Relaxed structures from a DFT study of a C vacancy near the interface of SiO2 on 4H-SiC(1-100)

They can include metastable forms and reference structures, such as a clean host or a free molecule. Learned potentials proposed many of the starting structures, and made any amorphous part.

A periodic cell (C79H4O69Si112, charge -4), relaxed in r2SCAN:
264
Lattice="12.3112 0 0 0 10.0772 0 -0.1149 0.7693 25.09" pbc="T T T"
Si 7.57 5.247 0.194
Si 4.488 5.263 0.223
C 1.416 7.159 0.236
C 4.537 7.159 0.238
H 2.987 9.992 0.209
Si 10.665 5.134 0.325
Si 1.419 5.269 0.317
C 10.596 7.024 0.307
C 7.592 7.023 0.414
Si 2.972 2.759 1.138
C 6.021 4.542 1.059
C 9.099 4.524 1.133
Si 12.169 7.732 1.143
Si 12.228 2.634 1.172
Si 6.044 2.67 1.151
Si 9.124 2.686 1.231
C 12.232 4.525 1.167
C 2.968 4.65 1.2
Si 2.989 7.731 1.165
Si 6.119 7.706 1.15
Si 9.057 7.698 1.176
C 2.98 9.601 1.235
C 6.104 9.617 1.226
C 9.136 9.621 1.218
C 12.168 9.614 1.207
C 1.465 2.062 2.04
C 4.491 2.073 2.022
Si 1.433 0.163 2.068
Si 4.535 0.17 2.063
Si 7.61 0.163 2.121
Si 10.657 0.154 2.123
C 7.58 2.064 2.086
C 10.684 2.057 2.087
Si 6.052 5.206 2.888
Si 9.123 5.206 2.912
C 12.208 7.08 2.929
Si 2.982 5.223 2.97
Si 12.216 5.179 2.951
C 2.975 7.11 2.956
C 6.035 7.097 2.966
C 9.157 7.096 2.983
Si 1.453 2.678 3.834
Si 4.509 2.684 3.816
Si 7.597 2.689 3.841
Si 10.686 2.682 3.848
C 4.525 4.572 3.822
C 7.591 4.573 3.812
C 10.669 4.568 3.826
Si 7.6 7.703 3.839
C 1.436 9.604 3.849
C 4.525 9.615 3.85
C 1.446 4.568 3.853
Si 1.436 7.714 3.853
Si 4.518 7.721 3.858
Si 10.684 7.704 3.864
C 7.613 9.601 3.879
C 10.684 9.597 3.883
Si 2.981 0.146 4.744
Si 6.066 0.16 4.735
C 2.983 2.046 4.716
C 12.223 2.048 4.725
C 6.057 2.057 4.705
C 9.145 2.057 4.733
Si 12.225 0.147 4.764
Si 9.15 0.156 4.759
Si 1.449 5.196 5.637
Si 4.527 5.202 5.604
Si 7.609 5.206 5.595
Si 10.691 5.202 5.608
C 1.449 7.087 5.643
C 4.516 7.096 5.641
C 7.617 7.096 5.619
C 10.709 7.091 5.644
Si 2.98 2.668 6.491
Si 6.07 2.682 6.473
Si 9.163 2.685 6.506
Si 12.232 2.671 6.502
C 3.001 4.556 6.501
C 6.071 4.569 6.476
C 9.154 4.573 6.493
C 12.213 4.557 6.502
Si 6.077 7.717 6.501
Si 9.162 7.717 6.513
C 2.989 9.587 6.523
C 6.08 9.609 6.507
C 9.165 9.61 6.529
C 12.231 9.588 6.538
Si 2.975 7.694 6.593
Si 12.245 7.696 6.599
C 4.539 2.051 7.341
C 1.444 2.01 7.36
C 7.615 2.061 7.367
C 10.7 2.062 7.413
Si 4.532 10.228 7.387
Si 7.623 10.241 7.393
Si 10.71 10.236 7.43
Si 1.456 10.184 7.455
Si 6.078 5.213 8.243
Si 3.002 5.205 8.293
Si 9.172 5.218 8.272
Si 12.227 5.212 8.289
C 6.111 7.103 8.267
C 9.163 7.109 8.288
C 3.005 7.064 8.368
C 12.24 7.069 8.369
Si 1.444 2.648 9.116
Si 4.551 2.693 9.092
Si 7.625 2.697 9.132
C 1.448 4.483 9.081
C 7.617 4.586 9.106
Si 10.715 2.704 9.201
C 4.578 4.572 9.173
C 10.682 4.585 9.217
Si 4.567 7.698 9.163
Si 7.636 7.737 9.17
Si 10.709 7.716 9.2
C 1.464 9.604 9.237
C 4.555 9.596 9.152
C 7.642 9.622 9.169
C 10.723 9.619 9.208
Si 1.458 7.579 9.782
C 3.019 2.041 9.918
C 6.075 2.058 9.968
C 9.155 2.066 10.033
Si 3.009 10.224 10.033
Si 6.086 10.25 10.014
C 12.249 2.097 10.122
Si -0.039 10.273 10.111
Si 9.187 10.26 10.065
Si 7.62 5.245 10.846
Si 1.442 5.261 10.78
Si 4.618 5.231 10.975
Si 10.69 5.268 11.013
C 4.704 7.112 10.955
C 7.651 7.141 10.965
C 10.615 7.147 11.016
Si 3 2.721 11.597
Si 3.079 7.779 11.596
Si 12.252 7.855 11.598
Si 6.042 2.689 11.708
C 2.994 4.598 11.699
Si 9.179 2.692 11.794
C 9.095 4.562 11.763
C 3.084 9.642 11.836
C 6.115 9.685 11.793
Si -0.042 2.773 11.93
C 6.188 4.556 11.859
C 12.233 4.651 11.902
Si 6.155 7.808 11.857
Si 9.144 7.82 11.889
C 9.195 9.702 11.867
C 12.247 9.704 11.931
C 4.501 2.132 12.584
C 7.575 2.124 12.637
C 1.593 2.075 12.672
C 10.693 2.117 12.74
Si 1.559 10.242 12.715
Si 4.575 10.321 12.683
Si 7.626 10.339 12.684
Si 10.742 10.324 12.813
O 8.687 4.948 13.144
O 3.08 6.991 13.094
O 0.139 7.148 13.099
Si 2.933 5.391 13.363
Si 7.143 4.456 13.505
Si 0.111 5.576 13.52
O 6.374 7.518 13.504
O 8.966 7.573 13.534
H 10.613 2.537 13.751
O 7.293 2.849 13.894
O 2.129 2.558 13.971
Si 3.768 2.863 14.087
H 4.643 9.892 14.097
O 1.546 5.231 14.178
O 7.602 9.743 14.214
O 3.993 4.499 14.256
O 1.775 9.768 14.27
Si 7.659 8.113 14.354
O 10.828 9.848 14.395
O 11.406 5.3 14.776
O 6.679 5.142 14.861
O 4.28 2.182 15.443
Si 1.85 9.031 15.7
O 2.878 7.763 15.836
Si 11.259 9.431 15.894
O 7.719 7.836 15.951
O 0.317 8.557 15.984
O 11.151 3.166 16.317
Si 11.417 4.774 16.304
Si 6.201 5.216 16.39
O 5.203 6.489 16.456
O 10.077 8.624 16.61
O 11.547 0.664 16.794
O 2.357 10.115 16.816
Si 4.269 2.917 16.875
Si 4.131 7.605 16.885
O 5.558 3.856 16.986
O 3.03 3.95 16.996
O 4.742 9.132 17.041
O 0.527 4.997 17.101
O 10.216 5.456 17.123
O 7.539 5.278 17.246
Si 8.611 8.361 17.237
Si 11.783 2.115 17.379
O 1.033 2.477 17.608
Si 3.701 10.209 17.742
Si 1.623 3.984 17.761
O 4.227 1.663 17.9
O 7.971 9.69 17.928
Si 8.886 5.556 18.045
O 3.573 7.202 18.348
O 8.765 7.164 18.357
O 11.136 2.313 18.842
O 8.969 4.419 19.205
O 3.428 9.67 19.238
O 1.967 4.335 19.298
O 9.851 9.856 19.547
Si 8.241 10.224 19.48
O 8.079 1.811 19.698
Si 3.772 8.124 19.7
O -0.021 8.401 19.987
O 5.248 8.003 20.238
Si 8.665 3.242 20.326
Si 11.414 2.26 20.446
O 7.259 9.403 20.439
Si 11.083 9.404 20.505
O 2.529 7.666 20.64
Si 1.346 4.443 20.791
O 11.791 0.75 20.894
O 0.278 3.244 20.935
O 0.628 5.895 20.874
Si 0.958 7.49 20.953
O 10.037 2.799 21.077
O 6.931 6.471 21.211
Si 6.584 8.112 21.388
O 7.824 4.027 21.477
O 10.4 8.587 21.661
O 2.504 4.197 21.924
Si 7.84 5.531 22.17
O 9.339 6.217 22.235
O 0.684 7.953 22.474
O 7.923 8.356 22.504
O 5.469 8.22 22.625
Si 9.409 7.815 22.661
O 2.933 8.986 23.203
Si 2.73 4.518 23.503
O 7.369 5.413 23.73
Si 1.393 8.788 23.655
Si 4.485 8.858 23.68
O 0.711 10.288 23.703
O 4.065 5.421 23.788
O 4.944 10.442 23.775
O 7.602 0.829 23.91
O 10.437 0.837 23.895
O 1.417 5.404 23.895
H 10.648 5.45 24.02
O 10.298 8.148 24.002
Si 6.133 1.049 24.617
Si 11.918 1.014 24.585
Si 9.019 1.152 24.644
O 2.812 3.255 24.566
O 12.157 2.634 24.778
O 5.915 2.667 24.777
O 9.031 2.781 24.832

A periodic cell (C79H4O69Si112, charge -4), relaxed in r2SCAN:
264
Lattice="12.3112 0 0 0 10.0772 0 -0.1149 0.7693 25.09" pbc="T T T"
Si 4.502 5.297 0.215
Si 7.579 5.275 0.193
C 1.431 7.194 0.224
C 4.553 7.194 0.222
H 3.003 10.032 0.189
Si 10.68 5.168 0.321
Si 1.433 5.305 0.311
C 10.608 7.057 0.291
C 7.611 7.053 0.398
Si 6.059 2.706 1.142
Si 2.986 2.797 1.135
C 6.032 4.578 1.06
C 9.114 4.559 1.131
Si 6.139 7.741 1.131
Si 3.005 7.77 1.145
Si 12.181 7.77 1.123
Si 9.138 2.722 1.224
Si 12.24 2.672 1.163
C 12.245 4.563 1.165
C 2.982 4.688 1.195
Si 9.072 7.732 1.162
C 2.995 9.641 1.216
C 6.121 9.652 1.21
C 9.148 9.656 1.205
C 12.181 9.652 1.193
Si 1.447 0.205 2.047
Si 4.553 0.209 2.044
C 1.477 2.103 2.032
C 4.507 2.111 2.014
Si 7.624 0.198 2.11
Si 10.668 0.193 2.108
C 7.594 2.1 2.08
C 10.697 2.095 2.081
Si 6.068 5.244 2.883
Si 9.137 5.245 2.91
Si 12.229 5.221 2.945
C 6.06 7.136 2.946
C 12.219 7.122 2.912
C 2.993 7.153 2.937
Si 2.998 5.266 2.961
C 9.173 7.134 2.974
Si 1.465 2.725 3.823
Si 4.527 2.725 3.805
Si 7.611 2.726 3.836
Si 10.697 2.724 3.843
C 1.459 4.614 3.847
C 4.54 4.613 3.815
C 7.606 4.612 3.81
C 10.685 4.611 3.829
Si 7.619 7.741 3.833
Si 1.449 7.761 3.821
Si 4.545 7.765 3.825
C 1.448 9.652 3.828
C 4.543 9.657 3.828
Si 10.698 7.746 3.852
C 7.628 9.638 3.87
C 10.694 9.639 3.869
Si 2.999 0.2 4.712
Si 6.08 0.198 4.725
Si 12.232 0.2 4.737
C 2.997 2.097 4.702
C 6.07 2.095 4.699
C 9.159 2.096 4.731
C 12.236 2.101 4.721
Si 9.162 0.195 4.754
Si 1.466 5.245 5.628
Si 4.549 5.245 5.594
Si 7.625 5.242 5.597
Si 10.705 5.247 5.614
C 1.466 7.139 5.609
C 4.554 7.14 5.595
C 7.641 7.133 5.617
C 10.727 7.136 5.641
Si 3.001 2.725 6.478
Si 6.082 2.716 6.47
Si 9.173 2.721 6.508
Si 12.24 2.735 6.498
C 3.016 4.611 6.496
C 6.085 4.604 6.473
C 9.171 4.611 6.499
C 12.233 4.622 6.519
Si 3.02 7.755 6.495
Si 6.098 7.753 6.494
Si 9.183 7.755 6.522
C 3 9.648 6.484
C 6.092 9.643 6.496
C 9.178 9.646 6.527
C 12.239 9.649 6.509
Si 12.266 7.759 6.555
C 4.547 2.082 7.331
C 1.458 2.111 7.354
C 7.625 2.09 7.365
C 10.716 2.106 7.413
Si 1.461 10.298 7.379
Si 4.542 10.261 7.373
Si 7.631 10.27 7.393
Si 10.718 10.281 7.424
C 3.054 7.127 8.236
Si 3.021 5.244 8.293
Si 6.086 5.237 8.251
Si 9.187 5.244 8.288
Si 12.257 5.253 8.323
C 6.123 7.127 8.254
C 9.205 7.137 8.304
C -0.017 7.142 8.36
Si 1.46 2.717 9.144
Si 4.551 2.71 9.089
Si 7.625 2.713 9.138
C 7.626 4.601 9.109
C 4.547 9.61 9.132
C 1.451 9.707 9.124
Si 10.727 2.733 9.209
C 1.474 4.594 9.163
C 4.576 4.587 9.165
C 10.707 4.622 9.23
Si 4.58 7.71 9.185
Si 7.647 7.748 9.178
Si 1.592 7.82 9.244
Si 10.745 7.761 9.238
C 7.644 9.638 9.166
C 10.727 9.654 9.205
C 3.02 2.05 9.912
C 6.073 2.063 9.965
C 9.164 2.086 10.031
Si 2.998 10.231 10.02
Si 6.073 10.249 10.008
C -0.046 2.121 10.132
Si 9.183 10.279 10.071
Si 12.261 10.29 10.121
Si 7.616 5.24 10.86
C 4.604 7.061 10.914
Si 4.607 5.222 10.993
Si 1.554 5.253 10.967
Si 10.725 5.281 11.044
C 7.655 7.135 10.965
C 10.757 7.174 11.041
Si 2.404 7.524 11.513
Si 3.012 2.651 11.624
Si 6.018 2.65 11.725
C 2.94 9.537 11.745
Si 9.173 2.695 11.8
C 3.051 4.481 11.774
C 9.105 4.571 11.772
Si 6.066 7.76 11.834
C 6.073 9.641 11.768
C 6.184 4.527 11.871
Si 9.175 7.819 11.892
C 9.178 9.702 11.867
C 12.215 9.702 11.947
Si -0.039 2.778 11.958
C 12.247 4.658 11.953
Si 0.053 7.825 11.971
C 4.483 2.018 12.599
C 7.568 2.098 12.632
Si 4.474 10.172 12.624
C 1.577 2.053 12.69
C 10.682 2.126 12.747
Si 1.536 10.231 12.708
Si 7.58 10.307 12.675
Si 10.715 10.338 12.828
O 3.039 6.933 13.073
O 8.681 4.93 13.156
Si 2.926 5.352 13.413
Si 7.136 4.429 13.514
O 12.037 7.102 13.453
O 6.343 7.466 13.478
O 8.949 7.562 13.525
Si 0.034 5.514 13.636
H 10.596 2.551 13.755
O 7.286 2.818 13.893
O 2.11 2.53 13.986
H 4.53 9.71 14.028
Si 3.754 2.801 14.098
O 1.514 5.218 14.214
O 7.552 9.703 14.199
O 3.977 4.437 14.313
Si 7.618 8.072 14.333
O 1.757 9.728 14.257
O 10.835 9.881 14.418
O 11.353 5.014 14.825
O 6.698 5.103 14.884
O 4.251 2.105 15.455
Si 1.842 8.996 15.689
O 2.861 7.722 15.835
O 7.676 7.796 15.936
Si 11.242 9.376 15.903
O 0.313 8.529 15.988
O 11.051 3.021 16.442
Si 11.347 4.616 16.377
Si 6.172 5.167 16.398
O 5.172 6.436 16.445
O 10.051 8.524 16.551
O 2.358 10.077 16.805
O 11.489 0.539 16.915
Si 4.24 2.853 16.88
Si 4.111 7.557 16.881
O 5.518 3.806 16.974
O 2.982 3.861 17.03
O 4.734 9.077 17.047
O 10.16 5.375 17.145
O 0.461 4.869 17.152
Si 8.592 8.309 17.21
O 7.478 5.232 17.305
Si 11.744 1.994 17.478
O 1.001 2.361 17.651
Si 3.694 10.158 17.741
Si 1.578 3.873 17.798
O 4.227 1.607 17.915
O 8 9.66 17.91
Si 8.842 5.511 18.073
O 3.559 7.15 18.348
O 8.739 7.128 18.348
O 11.138 2.252 18.947
O 8.946 4.391 19.25
O 3.41 9.617 19.237
O 1.912 4.245 19.333
Si 8.254 10.191 19.466
O 9.862 9.829 19.559
O 8.084 1.776 19.706
Si 3.771 8.075 19.695
O 0.011 8.4 19.984
O 5.251 7.96 20.223
Si 8.646 3.206 20.36
O 7.258 9.367 20.409
Si 11.393 2.223 20.548
Si 11.09 9.367 20.516
O 2.544 7.615 20.656
Si 1.317 4.413 20.827
O 0.618 5.878 20.89
O 11.762 0.707 20.989
O 0.246 3.222 21.043
Si 0.968 7.471 20.956
O 10.003 2.769 21.146
O 6.923 6.445 21.221
Si 6.585 8.091 21.368
O 7.79 3.99 21.507
O 10.411 8.477 21.619
O 2.505 4.196 21.935
Si 7.819 5.5 22.185
O 9.321 6.174 22.266
O 0.698 7.965 22.473
O 7.929 8.344 22.482
O 5.474 8.243 22.604
Si 9.404 7.781 22.652
O 2.946 9.021 23.189
Si 2.741 4.54 23.503
Si 1.406 8.817 23.64
O 7.345 5.411 23.746
Si 4.499 8.89 23.66
O 0.725 10.316 23.694
O 4.076 5.446 23.785
O 4.963 10.472 23.758
O 7.618 0.864 23.893
O 10.452 0.867 23.884
O 1.43 5.431 23.895
H 10.669 5.474 24.02
O 10.295 8.162 23.984
Si 11.933 1.049 24.571
Si 6.15 1.084 24.6
Si 9.033 1.187 24.63
O 2.827 3.281 24.569
O 5.929 2.701 24.769
O 12.168 2.67 24.769
O 9.048 2.815 24.826

A periodic cell (C79H4O69Si112, charge -3, net moment 1 μB), relaxed in r2SCAN:
264
Lattice="12.3112 0 0 0 10.0772 0 -0.1149 0.7693 25.09" pbc="T T T"
Si 7.603 5.186 0.197
Si 4.502 5.252 0.209
C 1.435 7.149 0.239
C 4.56 7.158 0.201
H 2.994 9.992 0.203
Si 1.436 5.259 0.318
C 10.692 7.001 0.347
Si 10.696 5.112 0.358
C 7.614 6.999 0.479
Si 2.986 2.752 1.133
C 6.044 4.539 1.052
C 9.116 4.511 1.148
Si 12.25 2.616 1.174
Si 6.054 2.663 1.155
Si 9.146 2.669 1.234
C 12.261 4.503 1.178
C 2.992 4.645 1.194
Si 3.003 7.726 1.156
Si 6.09 7.734 1.156
Si 9.144 7.724 1.157
Si 12.221 7.717 1.201
C 2.997 9.594 1.227
C 6.115 9.623 1.205
C 9.15 9.624 1.198
C 12.188 9.599 1.211
C 1.487 2.051 2.039
C 4.506 2.07 2.021
Si 10.678 0.149 2.12
Si 1.452 0.155 2.071
Si 4.544 0.171 2.061
Si 7.625 0.158 2.114
C 10.702 2.047 2.087
C 7.594 2.056 2.078
Si 6.07 5.191 2.893
Si 9.146 5.192 2.924
C 3.002 7.103 2.946
C 6.066 7.089 2.942
Si 3.002 5.215 2.968
Si 12.244 5.167 2.963
C 9.182 7.088 2.953
C 12.248 7.067 2.963
Si 1.473 2.668 3.836
Si 4.526 2.676 3.819
Si 7.614 2.679 3.841
C 4.545 4.565 3.817
C 7.608 4.567 3.811
C 10.689 4.559 3.827
Si 7.628 7.702 3.83
C 1.457 9.596 3.849
C 4.545 9.608 3.84
Si 10.705 2.672 3.851
C 1.471 4.558 3.854
Si 1.468 7.707 3.87
Si 4.538 7.718 3.852
Si 10.71 7.697 3.867
C 7.63 9.594 3.867
C 10.699 9.588 3.877
Si 6.083 0.154 4.733
C 3.003 2.038 4.715
C 9.161 2.05 4.729
C 12.241 2.04 4.722
C 6.075 2.05 4.701
Si 3 10.217 4.746
Si 9.167 0.15 4.758
Si 12.243 10.217 4.764
Si 1.468 5.188 5.641
Si 4.545 5.195 5.605
Si 7.624 5.199 5.598
Si 10.706 5.195 5.612
C 1.473 7.08 5.649
C 4.539 7.09 5.627
C 7.635 7.09 5.605
C 10.72 7.083 5.641
Si 2.997 2.661 6.492
Si 6.086 2.676 6.474
Si 9.176 2.679 6.507
Si 12.247 2.664 6.502
C 3.019 4.549 6.498
C 6.087 4.563 6.473
C 9.168 4.566 6.491
C 12.228 4.551 6.499
Si 6.095 7.713 6.497
Si 9.177 7.712 6.513
C 3.006 9.581 6.52
C 6.095 9.604 6.501
C 9.177 9.604 6.524
C 12.244 9.581 6.534
Si 2.996 7.688 6.594
Si 12.262 7.69 6.6
C 4.555 2.045 7.338
C 1.459 2.003 7.355
C 7.629 2.055 7.364
C 10.713 2.056 7.408
Si 4.547 10.223 7.386
Si 7.636 10.236 7.392
Si 10.722 10.231 7.427
Si 1.469 10.177 7.452
Si 6.089 5.208 8.243
Si 3.017 5.201 8.292
Si 9.182 5.214 8.273
Si 12.237 5.207 8.289
C 6.125 7.098 8.26
C 9.171 7.104 8.285
C 3.024 7.058 8.36
C 12.249 7.064 8.367
Si 1.454 2.643 9.112
Si 4.563 2.688 9.09
Si 7.635 2.692 9.133
C 1.459 4.478 9.075
C 7.627 4.581 9.104
C 4.566 9.591 9.148
Si 10.723 2.7 9.198
C 4.589 4.567 9.17
C 10.691 4.581 9.214
Si 4.58 7.694 9.159
Si 7.646 7.733 9.171
Si 10.716 7.713 9.201
C 1.47 9.597 9.233
C 7.649 9.618 9.166
C 10.727 9.615 9.202
Si 1.464 7.574 9.782
C 3.029 2.036 9.91
C 6.085 2.054 9.966
C 9.165 2.063 10.031
Si 3.017 10.219 10.028
Si 6.094 10.246 10.014
C 12.257 2.094 10.114
Si -0.037 10.27 10.104
Si 9.193 10.256 10.064
Si 7.625 5.242 10.846
Si 1.448 5.257 10.773
Si 4.625 5.228 10.972
Si 10.694 5.266 11.011
C 4.71 7.109 10.95
C 7.655 7.138 10.966
C 10.617 7.145 11.017
Si 3.005 2.719 11.588
Si 3.085 7.777 11.589
Si 12.253 7.855 11.596
Si 6.048 2.685 11.706
C 3 4.595 11.692
Si 9.184 2.69 11.793
C 9.1 4.56 11.762
C 3.083 9.638 11.831
C 6.117 9.682 11.793
Si -0.039 2.773 11.922
C 6.192 4.553 11.857
C 12.239 4.651 11.895
Si 6.157 7.805 11.858
Si 9.144 7.817 11.896
C 9.194 9.699 11.866
C 12.239 9.702 11.92
C 4.503 2.129 12.578
C 7.58 2.123 12.636
C 1.595 2.077 12.655
C 10.698 2.117 12.736
Si 1.549 10.247 12.691
Si 4.574 10.318 12.679
Si 7.626 10.339 12.685
Si 10.737 10.324 12.808
O 8.69 4.949 13.143
O 3.08 6.983 13.081
O 0.147 7.149 13.095
Si 2.933 5.384 13.356
Si 7.146 4.454 13.503
Si 0.115 5.577 13.512
O 6.369 7.519 13.508
O 8.959 7.575 13.545
H 10.621 2.538 13.747
O 7.297 2.848 13.894
O 2.125 2.553 13.956
Si 3.762 2.857 14.076
H 4.635 9.888 14.094
O 1.547 5.226 14.174
O 7.597 9.747 14.217
O 1.718 9.779 14.249
O 3.992 4.493 14.254
Si 7.65 8.118 14.362
O 10.792 9.845 14.392
O 11.402 5.309 14.764
O 6.679 5.14 14.86
O 4.257 2.17 15.438
Si 1.783 9.026 15.661
O 2.827 7.768 15.752
Si 11.213 9.444 15.896
O 7.688 7.854 15.969
O 0.258 8.544 15.974
O 11.144 3.172 16.298
Si 11.396 4.781 16.287
Si 6.161 5.21 16.374
O 5.148 6.476 16.428
O 10.01 8.705 16.657
O 11.555 0.674 16.78
Si 4.061 7.593 16.805
O 2.298 10.107 16.781
Si 4.235 2.912 16.864
O 5.526 3.849 16.978
O 3 3.949 16.989
O 4.68 9.11 17.021
O 0.496 5.011 17.106
O 10.17 5.449 17.088
O 7.475 5.305 17.265
Si 8.558 8.363 17.274
Si 11.764 2.126 17.369
O 1.005 2.494 17.642
Si 3.641 10.206 17.695
Si 1.598 4.002 17.763
O 4.182 1.649 17.886
Si 8.853 5.54 18.023
O 7.849 9.632 18.044
O 3.421 7.179 18.241
O 8.748 7.146 18.369
O 11.08 2.313 18.821
O 8.933 4.371 19.159
O 3.345 9.655 19.193
O 1.958 4.372 19.296
Si 3.603 8.089 19.579
O 9.784 9.846 19.578
Si 8.185 10.201 19.564
O 8.006 1.782 19.81
O 12.169 8.343 20.015
O 5.117 7.913 20.078
Si 8.646 3.256 20.341
Si 11.394 2.259 20.416
Si 11.029 9.416 20.533
O 2.437 7.627 20.581
O 7.261 9.33 20.609
O 11.786 0.748 20.845
Si 1.328 4.43 20.786
O 0.275 3.218 20.904
O 0.565 5.857 20.899
Si 0.873 7.45 20.952
O 10.024 2.8 21.071
Si 6.318 8.086 21.184
O 7.022 6.625 21.251
O 7.866 4.147 21.466
O 10.312 8.745 21.755
O 2.493 4.192 21.917
Si 7.942 5.643 22.18
O 9.435 6.305 22.226
O 0.677 7.944 22.465
O 5.449 8.279 22.536
Si 9.566 7.856 22.859
O 2.923 8.961 23.178
O 8.137 8.335 23.273
Si 2.733 4.51 23.494
O 7.423 5.459 23.718
Si 1.376 8.772 23.652
Si 4.469 8.877 23.652
O 0.728 10.283 23.697
O 4.076 5.416 23.772
O 4.947 10.446 23.758
O 10.448 0.816 23.893
O 7.596 0.888 23.892
O 1.429 5.404 23.893
O 10.728 8.048 24.027
H 10.637 5.426 24.052
Si 11.93 0.994 24.585
Si 6.132 1.073 24.599
Si 9.027 1.157 24.62
O 2.824 3.251 24.56
O 12.168 2.615 24.781
O 5.899 2.684 24.77
O 9.06 2.785 24.827
